DFT results

[PBEsol] ilmenite-type ZnTiO3 (R-3): calculated E_g (direct) = 3.054 eV [measured: band gap = 3.1 eV]